bare ruthenium (0001) substrate, band of the antisymmetric W-C stretch of C bonded to O and W (one mode per cell) at the reacting site after the step W(CO)6 → W(CO)5* + CO*, slab model with a cell area of 1.0 nm² / r2SCAN+rVV10 (remark: not checked against measurements; the product may have lower forms) / per-cell infrared absorption intensity for light polarized normal to the surface: 0.2 km/mol
C1 Si1 in #186, carbon recoil atom, 4H structure, 0 K, supercell of 192 atoms, struck atom 4-fold coordinated by Si on one of the symmetry-distinct sites, initial kinetic energy 97.2 eV, directed ≈3° from [000-1] and 3° from the line to a bonded atom, aimed 0.1 Å wide of the Si atom 1.9 Å down the path, one simulation / r2SCAN molecular dynamics / kinetic energy of the primary knock-on atom at 23.81 fs: 13.35 eV / kinetic energy of the primary knock-on atom at 36.34 fs: 2.62 eV / kinetic energy of the primary knock-on atom at 54.68 fs: 2.05 eV / kinetic energy of the primary knock-on atom at 80.24 fs: 2.13 eV / kinetic energy of the primary knock-on atom at 121.09 fs: 0.62 eV / kinetic energy of the primary knock-on atom at 181.48 fs: 0.04 eV
O-elimination step cyclo[C(CH3)CH(O)CHCHCH]* → (MeCp)* + O* on an Ir(100) slab / r2SCAN+rVV10//rev-vdW-DF2 (remark: the same calculation in rev-vdW-DF2 missed its lab check) / Ea from the adsorbed reactant: 0.77 eV
NaCl-type ZnO with 8.33% Na and 8.33% Al substitution on the cation sublattice, σ = 0, single SQS configuration, Zn40Na4Al4O48 / DFT (PBEsol) (remark: not checked against measurements) / lattice constant a: 4.264 Å
hydroxylated m-HfO2(001) with 7.6 bridging OH/nm², band of the antisymmetric Hf-O stretch of OH bonded to two Hf (mixed with the bend of OH bonded to two Hf; symmetric Hf-O stretch of OH bonded to two Hf; 3 modes per cell) at the reacting site before the step O-H* + MoO2Cl2 → O-MoO2Cl* + HCl, slab model with a cell area of 1.1 nm² / rev-vdW-DF2 (remark: such values missed their lab check in r2SCAN+rVV10; less sure, as it couples to atoms that were held) / intensity-weighted centroid of the harmonic frequencies: 503 1/cm
amorphous In-Ga-Zn oxide (In:Ga:Zn = 1:3:2), O atom (neighbours Ga at 1.93 Å (which has 3 O), Ga at 1.97 Å (4 O), Zn at 2.10 Å (5 O), In at 2.27 Å (5 O); 2.87 Å from the defect) at an O vacancy (charge 0; the missing O was bonded to 2 Ga and 1 Zn; nearest metals Ga at 1.5 Å, Ga at 1.5 Å, Zn at 2.0 Å, Ga at 2.9 Å and Zn at 3.5 Å) / DFT (r2SCAN) (remark: such values missed their lab check; a learned potential made the glass) / ¹⁷O NMR quadrupolar coupling parameter C_Q: 2.47 MHz / ηQ: 0.14
bare Ta(110), C atom (in C10H8Mg; bonded to 2 C and Mg, and to 3 Ta of the surface; one of 2 alike) of reacted MgCp2 (split into C10H8Mg (on Ta) and 2 × H (on Ta)), coverage 0.81 per nm² / r2SCAN+rVV10 (remark: other products may be lower) / shortest C–C bond: 1.45 Å / maximum C–C bond length: 1.47 Å / r(C-Mg): 2.48 Å / shortest C–Ta_surf bond distance: 2.26 Å / length of the longest bond from carbon to surface tantalum: 2.52 Å / z coordinate relative to the highest non-hydrogen atom of the slab without adsorbate: 1.6 Å
amorphous InGaZnO_x (In/Ga/Zn molar ratio 1/4/1), Ga atom (bonded to 4 O; 2.81 Å from the defect) at interstitial H (charge -1; as a hydroxyl; nearest metals Zn at 2.3 Å, Ga at 2.3 Å, In at 2.5 Å, Ga at 2.8 Å and Ga at 3.0 Å) / DFT (r2SCAN) (remark: not checked against measurements; a learned potential made the glass; metals trap two of the electrons, and in HSE06 such forms are almost never as stable as charge +1; without the cell's charged background, about 0.2 eV higher per unit of positive charge; with the core hole its sign may differ) / ΔEB(Ga 1s, initial state) with respect to the pristine-film Ga average: -0.06 eV / initial-state Ga 1s core-level binding energy shift relative to the same atom in the defect-free structure: -0.17 eV
the second transition state in the aqueous cleavage of the Si-Si bond of SiH(NH2)2-SiH3 (a cluster model of silicon-rich nitride) by F⁻, 3 further explicit waters, etchant at 1 mol/L, associative path; at this point: Si-Si breaks / ωB97M-V/SMD//B3LYP-D4 / WBI of the Si–Si bond to the leaving group: 0.24 / partial charge on the central Si from IAO population analysis: 1.56 e / net atomic charge of the leaving Si from IAO population analysis: -0.25 e
interstitial O near the interface of HfO2/SiO2 on Si(001), 0.9 Å into the amorphous HfO2 from interface 2, the first interface of SiO2 with HfO2, bonded to 1 Hf + 1 O + 1 Si at charge 0, bonded to 1 Hf + 2 Si at charge -2 / hybrid DFT (HSE06) (remark: one site in one model; one charge is only metastable; includes a wider rearrangement of the stack; the defect moves or rebonds away from this site; not converged with the cell's size; its depth differs with its charge; this method missed its lab check; includes rebonding) / configuration-coordinate difference ΔQ between the 0 and -2 charge states: 20.6 amu^½ Å
bare Co(0001) slab, C atom (in C2H5Zn; bonded to 3 H and C) of the adsorbed product of the step ZnEt2 → ZnEt* + Et*, adsorbate coverage of 1.19 per nm² / r2SCAN ΔSCF on r2SCAN+rVV10 geometries (remark: not checked against measurements; the product may have lower forms) / initial-state part of the C 1s shift (relative to C bonded to 3 H and C in gaseous ZnEt2, after adding the adsorbate-free surface's work function): 0.84 eV
α-Al2O3 in #167, pair made of Al-site La and Al-site Zr, charge 0, spin 1/2, about C3 symmetry, nucleus: O with 3 Al at 1.83 to 1.98 Å and 1 Zr at 2.08 Å, 2.08 Å from the atom with the most spin, mean of 3 alike / r2SCAN on HSE06 geometries / quadrupolar coupling constant χ of oxygen-17: 2.65 MHz / net spin within the atom's Voronoi cell: 0.032 electrons
wurtzite Al0.75Sc0.25N with compensating vacancies on 2.08% of the cation sites and compensating vacancies on 2.08% of the N sites, stress-free, one quasi-random Al35Sc12N47 cell, uniform polarization reversal through the layered hexagonal structure / DFT (PBEsol) (remark: the same calculation in r2SCAN+rVV10 missed its lab check; real films switch at far lower fields) / intrinsic coercive field from the maximum slope of the switching path, forward: 10.3 MV/cm / Ec,int from the path's maximum slope, backward direction: 11.3 MV/cm
amorphous indium gallium oxide with an atomic In:Ga ratio of 1:2, O atom (bonded to 1 In and 2 Ga; 3.02 Å from the defect) at interstitial H (charge +1; as a hydroxyl; nearest metals Ga at 2.5 Å, Ga at 2.7 Å, Ga at 2.7 Å, In at 2.7 Å and Ga at 3.3 Å) / HSE06 on r2SCAN geometries (remark: such values missed their lab check; a learned potential made the glass) / ¹⁷O NMR quadrupolar coupling parameter C_Q: 3.90 MHz
gaseous SnCl3(NSi2H6), name: trichloro(disilylamido)tin / G0W0@ωB97X-D3(BJ)//ωB97X-D3(BJ) (remark: not checked against measurements) / binding energy of occupied level 2, counted from the highest, with levels of like energy grouped: 12.1 eV / binding energy of occupied level 3, counted from the highest, with levels of like energy grouped: 12.6 eV / binding energy of occupied level 4, counted from the highest, with levels of like energy grouped: 12.8 eV / binding energy of occupied level 5, counted from the highest, with levels of like energy grouped: 12.9 eV / binding energy of occupied level 6, counted from the highest, with levels of like energy grouped: 13.5 eV / binding energy of occupied level 7, counted from the highest, with levels of like energy grouped: 13.6 eV
Sc2O3 glass, reaction Sc-O + HF → Sc-F + H-O of one molecule with one Sc-O bond, one 2.06 Å bond, chosen for its low-lying saddle point, between the attacked Sc (bonded to 6 O) and the leaving O (bonded to 4 Sc, at 98°, 103° and 145° to the bond) / r2SCAN+rVV10 (remark: this method missed its lab check on reaction energies; a learned potential made the glass; other bonds change too; the search is unsure in glasses with a metal; the molecule falls apart with no barrier; the attacked bond doesn't fully break) / ΔEr with respect to the isolated gas molecule and the empty glass host (exothermic if < 0): -1.80 eV
monoclinic ZrO2, pair made of O-site Cl and Zr-site Sc, charge -1, spin 1/2, on the O site with 3 Zr at a mean 2.09 Å, about C1 symmetry, nucleus: Zr with 7 O at 2.05 to 2.30 Å, 5.6 Å from the atom with the most spin / PBEsol on HSE06 geometries (remark: hardly checked against measurements for such a metal; the orbital term is left out, and may be large; the isotropic part lacks core polarization) / ⁹¹Zr anisotropic hyperfine coupling constant b (A∥ = a + 2b): 0.49 MHz
SiO2(101) (α-cristobalite, 4.9 single silanols/nm²), band of the bend of OH bonded to Si (mixed with the Si-O stretch of OH bonded to Si; motion of the slab's own bonds; the lower in wavenumber of 2 such; 4 modes per cell) at the reacting site after the step O-H* + MoOCl4 → O-MoOCl3* + HCl, slab model with a cell area of 1.6 nm² / r2SCAN+rVV10 (remark: not checked against measurements; the product may have lower forms) / per-cell infrared absorption intensity for light polarized normal to the surface: 200 km/mol
rutile GeO2 (P42/mnm) with a 6.25% Sb fraction on the Ge sublattice (2.2×10²¹ cm⁻³), neutral dopants arranged periodically, fixed undoped r2SCAN cell, without spin-orbit interaction / DFT (r2SCAN) (remark: the same calculation in HSE06 missed its lab check) / computed band gap change of the undoped host at the same electron concentration in a jellium background: 0.002 eV / increase in the optical gap ΔEg,opt (undoped host, equal electron density in jellium): 1.876 eV / conductivity effective mass of the undoped host with an equal electron concentration in jellium: 0.556 m_0 / bare plasma energy of the jellium-doped host at the same electron density: 2.36 eV
cubic diamond (C), pair made of a substitutional Be dopant and a substitutional S dopant, charge -1, spin 1/2, about Cs symmetry, nucleus: C with 4 C at 1.53 to 1.56 Å, 2.48 Å from the atom with the most spin, mean of 2 alike / PBEsol on HSE06 geometries / ¹³C Fermi contact term a: 43.3 MHz / dipolar ¹³C hyperfine coupling constant T (A∥ = a_iso + 2T): 0.48 MHz / net spin within the atom's Voronoi cell: 0.021 electrons
Ga1 N1, Ga-site Na, charge -2, C3v symmetry, local vibrational mode: the highest of 7, mostly of atoms other than the defect's Na, 2-fold degenerate / RPBE at r2SCAN's lattice (remark: may lie within the host's longitudinal optical band) / vibrational frequency in the harmonic approximation: 769 1/cm
Si2Cl6(ads) → SiCl2SiCl3(ads) + Cl(ads) on Si-terminated CoSi2(111), PF3-precovered at 1.8 nm⁻², periodic surface cell of 1.12 square nanometres / RPBE//rev-vdW-DF2 / Ea,app (from the gas-phase reactant): 1.78 eV / ΔETS relative to the clean surface (gas-phase reference for both): 0.07 eV
Ta on the Al sublattice at the Σ5 (310)[001] symmetric tilt GB of Cu3Au-type Al3Sc, solute coverage of one atom per 1.06 nm² / DFT (r2SCAN) (remark: not checked against measurements) / Rice-Wang strengthening energy per solute atom (positive = strengthening, negative = embrittling), solute in its most stable site on either fracture surface: 0.94 eV / change in work of separation per unit area (solute at its most stable site on either fracture surface): 0.14 J m-2 / energy to transfer the solute from a substitutional site in bulk Al3Sc to its most stable site on either fracture surface: -0.58 eV
bare TiN(100) modified by 2:1 O-for-N replacement (8.4/nm²), recoil ejection of O from the surface, O sitting 0.21 Å below the top atom, 3-fold coordinated to substrate Ti, kicked straight out along the normal, lateral cell area 0.71 nm², 0 K / r2SCAN molecular dynamics (remark: not checked against measurements; from the kinematics of one elastic head-on hit from behind, so not a sputtering threshold) / He ion energy at which the maximum energy transfer equals the threshold recoil energy: 17.4 eV / Ne ion energy at which the maximum energy transfer equals the threshold recoil energy: 11.3 eV / Ar ion energy at which the maximum energy transfer equals the threshold recoil energy: 13.6 eV / Kr ion energy at which the maximum energy transfer equals the threshold recoil energy: 20.7 eV / Xe ion energy at which the maximum energy transfer equals the threshold recoil energy: 28.8 eV / incident e⁻ energy at the onset of ejection by direct momentum transfer: 75.6 keV
sinoite (Si2N2O), pair made of Si-site B and Si-site P, lowest-energy structure taken separately for each charge / DD-r2SCAN (remark: the supercell may bias an open shell's anisotropy; not checked against measurements) / strain derivative of the defect formation energy, dE_f/dε, for biaxial tension in the (001) plane, q = +1, EF at the VBM: 295 meV/% / rate of change of formation energy with axial tensile strain, stress applied along [100] only, charge +1, electron chemical potential at the valence band maximum: 134 meV/%
B-Ta2O5 in C2/c, B on O's site, on the 8f site with 2 Ta neighbours at a mean 1.92 Å / DFT (r2SCAN) / Bader charge on B for defect charge state q = +5: 2.44 e / Bader charge on B for defect charge state q = +3: 1.34 e / Bader charge on B for defect charge state q = -2: -0.14 e / Bader charge on B for defect charge state q = -3: -0.17 e
bare Ni(111), C atom (in C6H5CoO; bonded to O and Co, and to 3 Ni of the surface) of the adsorbed product of the step CoCp(CO)2 → Co(C5H5)(CO)* + CO*, coverage 1.20 per nm² / r2SCAN ΔSCF on r2SCAN+rVV10 geometries (remark: its lab check passed, but had no case like this; the product may have lower forms) / C 1s core-level binding energy relative to EF (calibrated against one experimental peak): 285.20 eV
zinc-blende SiGe in F-43m, Y on Si's site, an ordered alloy, charge 0, spin 1/2, about Cs symmetry, nucleus: Y with 4 Ge at 2.73 to 2.82 Å and 1 Si at 3.33 Å, part of the defect, 2.82 Å from the atom with the most spin / hybrid DFT (HSE06) (remark: sensitive to the k-mesh) / net spin within the atom's Voronoi cell: 0.084 electrons / s-orbital spin population in the atom's PAW sphere: 0.001 electrons / p-projected spin magnetization within the atom's PAW sphere: 0.039 electrons / d-orbital spin population in the atom's PAW sphere: 0.054 electrons / atomic f spin population ρf (PAW sphere): 0.001 electrons
amorphous InGaZnO_x (In/Ga/Zn molar ratio 1/3/6), Zn atom (neighbours O at 1.93, 2.00 and 2.05 Å; H at 1.66 Å; nearest metal Zn at 2.92 Å; 1.66 Å from the defect) at an O vacancy holding two H (charge 0; as two H on metals; the missing O was bonded to 4 Zn; nearest metals Zn at 1.8 Å, Zn at 2.1 Å, Zn at 2.4 Å, Zn at 2.8 Å and Ga at 3.4 Å) / DFT (r2SCAN) (remark: not checked against measurements; a learned potential made the glass; with the core hole its sign may differ) / ΔEB(Zn 1s, initial state) with respect to the pristine-film Zn average: 0.56 eV / initial-state Zn 1s core-level binding energy shift relative to the same atom in the defect-free structure: 0.72 eV
CHCHCHC adsorbed on Rh(100) / rev-vdW-DF2 / q_Bader(ads): -0.57 e / ΔΦ upon adsorption (1 adsorbate per 1.16 nm²): -0.48 eV / highest harmonic wavenumber of the adsorbate: 3052 1/cm
amorphous InGaZnO4 (cooled at 3 K/ps), O atom (neighbours In at 2.03 Å (which has 5 O), In at 2.13 Å (5 O), In at 2.20 Å (6 O); 2.76 Å from the defect) at an O vacancy (charge +2; the missing O was bonded to 1 In and 1 Ga; nearest metals In at 2.3 Å, Zn at 2.9 Å, Ga at 3.1 Å, In at 3.2 Å and In at 3.3 Å) / r2SCAN ΔSCF (remark: not checked against measurements; a learned potential made the glass; includes a lasting rearrangement of the glass; without the cell's charged background, about 0.2 eV higher per unit of positive charge) / XPS chemical shift ΔEb of the O 1s level relative to its mean in the defect-free film: -0.15 eV
Ga1 P1, pair made of Ga-site Si and the H interstitial, trigonal C_3v center, charge q = 0 / RPBE at r2SCAN's lattice / defect bond length d_Si-H from a single-k-point calculation in the 64-site supercell: 1.549 Å